compound & functional & remark & activation enthalpy at 298 K (one step, from separated reactants) [kJ/mol] \\
\hline
gas-phase reaction ZrH4 + H2S → ZrH3(SH) + H2 & r²SCAN-D4//PBE0-D3(BJ) & not checked against measurements; the reactants first form a complex; the barrier from the reactants' complex may be much higher & -40.4 \\